{"formula": "Al2S3", "sg": "C2/m", "xc": "HSE06+D3(BJ)", "wavenumber of the lowest-lying optical phonon at the Brillouin zone centre (negative if imaginary) [cm^-1]": 61.16}
{"formula": "ordered In0.6Ga0.4P", "sg": "No. 119", "xc": "PBEsol", "wavenumber of the lowest-lying optical phonon at the Brillouin zone centre (negative if imaginary) [cm^-1]": 55.53}
{"formula": "MgMnNi4Au2N2", "sg": "No. 139", "case": "(100) biaxial strain, ε = -2%", "xc": "MACE-MPA-0 (machine-learned potential)", "remark": "not the ground state", "wavenumber of the lowest-lying optical phonon at the Brillouin zone centre (negative if imaginary) [cm^-1]": 57.04}
{"formula": "lanthanum lutetium oxide", "sg": "No. 187", "xc": "PET-MAD-S 1.6 (machine-learned potential)", "wavenumber of the lowest-lying optical phonon at the Brillouin zone centre (negative if imaginary) [cm^-1]": 86.50, "directionally averaged lattice thermal conductivity κL at 300 K [W/(m K)]": 11.04, "κph(300 K) perpendicular to the c axis [W/(m K)]": 9.095, "lattice contribution to the c-axis thermal conductivity at 300 K [W/(m K)]": 14.95, "lattice thermal conductivity (κxx + κyy + κzz)/3 at 300 K with one isotope per element [W/(m K)]": 11.05}
{"formula": "TiNiCuSi2", "sg": "No. 119", "xc": "PBEsol", "wavenumber of the lowest-lying optical phonon at the Brillouin zone centre (negative if imaginary) [cm^-1]": 165.2}
{"formula": "VWCuPt", "sg": "Pmmm", "xc": "HSE06", "wavenumber of the lowest-lying optical phonon at the Brillouin zone centre (negative if imaginary) [cm^-1]": 106.5}
{"formula": "Cd2SnS2Se", "sg": "No. 156", "xc": "PBEsol", "wavenumber of the lowest-lying optical phonon at the Brillouin zone centre (negative if imaginary) [cm^-1]": 67.16}
{"formula": "CuAlSnTe4", "sg": "No. 82", "xc": "HSE06", "wavenumber of the lowest-lying optical phonon at the Brillouin zone centre (negative if imaginary) [cm^-1]": 53.42}